Calculated properties

We ran r2SCAN+rVV10 on tetragonal Ba$_{3}$MoO$_{3}$N$_{2}$ [I4cm, No. 108] and found that its magnetic moment is 0.00 μB/atom.